| formula | space group | theory | result |
|---|---|---|---|
| Bi2In4S9 | P21/m | r2SCAN+rVV10 | m<sub>e</sub>* 0.41 m0 |
| K<sub>2</sub>NpO<sub>2</sub>Br<sub>4</sub> | C2/m | r2SCAN+U | mean Bader effective charge Q<sub>B</sub> of K 0.88 e; mean Bader effective charge Q<sub>B</sub> of Np 2.63 e; mean Bader effective charge Q<sub>B</sub> of O -0.86 e; mean Bader effective charge Q<sub>B</sub> of Br -0.67 e |